α-FeO(OH): theory against experiment

Lattice thermal conductivity at 300 K. Calculations give 14 W/(m K) with r2SCAN+U. Experiment gives 2.91 W/(m K) (thermal conductivity, goethite, polycrystal, 298 K).

Static dielectric constant. Calculations give 13 with r2SCAN+U and HSE06. Experiment gives 12 (goethite, mineral, radio to microwave frequency) and 11.7 (goethite, average value, mineral powder).